Calculated properties

DFT (r2SCAN) gives lead hexafluorozirconate (Cmme) a principal component of the electric field gradient at the lead site of 8.39 ×10²¹ V/m², an asymmetry parameter η of the Pb EFG tensor of 0.07, a principal component of the electric field gradient at the zirconium site of 6.56 ×10²¹ V/m², an asymmetry parameter η of the Zr EFG tensor of 0.48, a Zr NQCC (absolute value) of 27.9 MHz and a position of the highest-frequency peak in the zirconium NQR spectrum of 8.04 MHz.
DFT (r2SCAN) predicts that Sc₂Cu₄Ga₃Al (P4̄m2) has a CIE L* of 74, a redness (a*) of 5, a CIE b* of 5 and a CIE 1976 a,b chroma of 7.
DFT (r2SCAN) predicts that MgTiAu₂ (Fm3̄m) has a DOS at the Fermi level of 0.62 per eV per atom.
DFT (r2SCAN) predicts that ThCu₂Si₂ (I4/mmm) has an ε″ (interband, 0.5 eV) of 41, an ε″ (interband, 0.75 eV) of 29, an ε″ (interband, 1 eV) of 28, an ε″ (interband, 1.25 eV) of 25, an ε″ (interband, 1.5 eV) of 23 and an ε″ (interband, 2 eV) of 19.